{"compound": "BaPd2Zn3", "space_group": "Cmcm", "system": "(110) surface", "method": "r²SCAN", "remark": "on the Ba side of (110), with the saddle 0.74 eV below the gas", "r2SCAN activation energy for H2S dissociation from the gas phase [eV]": 0.00}
{"compound": "Pd4ZnAl3", "space_group": "R-3m", "system": "(11-20) surface", "method": "r²SCAN", "remark": "on (11−20), with the saddle 0.01 eV below the gas", "r2SCAN activation energy for H2S dissociation from the gas phase [eV]": 0.00}